Simulation summary

Os substituting for Zr in monoclinic zirconium(IV) oxide (P2₁/c, no. 14) (charge -3, spin 1/2, about C1 symmetry, nucleus: Zr with 7 O at 2.06 to 2.22 Å, 3.55 Å from the atom with the most spin) was studied in HSE06 (remark: hardly checked against measurements for such a metal; this charge is never the stable one; the isotropic part lacks core polarization), where its b(⁹¹Zr) (axial hf coupling, A∥ = a + 2b) equals -0.82 MHz.